Calculated properties

We ran r2SCAN shifted to the HSE06 gap on CsRh(HF2)F4 (space group P-1) and found that its RI at 589 nm (vibration direction 33° from b) is 1.52, its index of refraction at 43° to the a-axis for a wavelength of 589 nm is 1.67 and its refractive index (589 nm, 51° from c) is 1.70.